The reaction Ge-Se + HBr → Ge-Br + H-Se of one molecule with one Ge-Se bond in a-GeSe₂ (at a typical Ge–Se–Ge linkage of 102°, breaking bond 2.36 Å, target Ge bonded to 4 Se, leaving Se to 2 Ge) was studied in r²SCAN on r²SCAN+rVV10 geometries (remark: not checked against measurements; a learned potential made the glass), where its energy of the unreacted molecule adjacent to the bond vs. the isolated molecule and guest-free glass equals 0.94 eV.

Within r²SCAN+rVV10, the reaction Si-O + H2 → Si-H + H-O of one molecule with one Si-O bond in amorphous Si4O5N2 (at one 1.65 Å bond picked for a low transition state and for a low product, with the attacked Si bonded to 2 O and 2 N, and the leaving O to 2 Si at an angle of 91° to the bond) (remark: not checked against measurements; a learned potential made the glass) is found to have an energy of the unreacted molecule adjacent to the bond vs. the isolated molecule and guest-free glass of 0.53 eV.